Computed values

At the HSE06 (partly with r2SCAN force constants) + T-matrix and Boltzmann transport level, beryllium substituting for carbon in 3C-silicon carbide (charge +4, Be relaxed off the site, like an interstitial beside a vacancy, no free-carrier scattering, 1e20 defects/cm³) (remark: the same calculation in r2SCAN missed its lab check on dopants that give free carriers; the defect's scattering is probably a little low; from a small supercell, whose images affect the defect strongly) shows a mean phonon-defect scattering rate from the force-constant change alone (2 THz) of 0.31 ns⁻¹, a mean phonon-defect scattering rate from the force-constant change alone (3 THz) of 2.0 ns⁻¹, a mean phonon-defect scattering rate from the force-constant change alone (4 THz) of 10 ns⁻¹, a mean phonon-defect scattering rate from the force-constant change alone (6 THz) of 280 ns⁻¹, a mean phonon-defect scattering rate from the force-constant change alone (8 THz) of 150 ns⁻¹ and a mean phonon-defect scattering rate from the force-constant change alone (12 THz) of 150 ns⁻¹.